[transition-state theory on optB88-vdW//r2SCAN+rVV10] methylated amorphous SiO2 with 2.8 Si-CH3/nm² and 1.4 OH/nm² (model of SiOCH), H2O adsorbed on a full inhibitor layer of acetic acid (bound by AcOH + OH* → C2H3O2* + H2O; 0.7 per nm²), cell footprint 1.45 nm² (remark: r2SCAN+rVV10 missed its lab check on layers' densities and losses; one patch of a glass that a learned potential made; the slab may have a lower form): Arrhenius parameter Ea of molecular desorption at 250 °C = 0.42 eV, log10[k_des,mol (s⁻¹)] at 150 °C = 10.1, log10[k_des,mol (s⁻¹)] at 250 °C = 11.1, log10[k_des,mol (s⁻¹)] at 350 °C = 11.7, log10[k_des,mol (s⁻¹)] at 450 °C = 12.2